First-principles data

When Ta3Cu5 (P4/mmm) is calculated with DFT (r2SCAN), the ρ_calc is 12.75 g cm⁻³, the average nearest-neighbor distance is 2.619 Å, the unit-cell parameter a is 2.764 Å, the c-axis lattice parameter is 14.67 Å and the average distance from the Ta site to the atoms in its nearest-neighbour shell is 2.847 Å.